| compound | system | functional | remark | result |
|---|---|---|---|---|
| interstitial H in amorphous InGaZnO4 of low density (4.75 g/cm³) | charge -1, as a hydroxyl whose O is bonded to Ga at 1.93 Å, In at 2.21 Å, with the next O 2.91 Å from H | r2SCAN meta-GGA | a learned potential made the glass; this method's wavenumbers just missed their lab check | harmonic O-H stretch wavenumber 3784 cm-1; O-H bond length 0.965 Å; Bader charge of H 0.59 e |
| rearranged form of bare monoclinic HfO2(001) | recoil ejection of O from the surface, kick along the outward normal to the O atom, which has 2 O-Hf bonds to the surface and is outermost, 1.06 nm² cell at 0 K, one trajectory after a recoil of 10.43 eV | r²SCAN molecular dynamics | - | magnetic moment within the O's atomic spheres (at 68.89 fs) 1.38 μB |